Simulation summary

Task: estimate the r2SCAN+SOC result for CsRbH2Cl4 in I422 (remark: doubtful: it includes the strain energy of another functional's geometry).
Answer: formation energy -1.5 eV/atom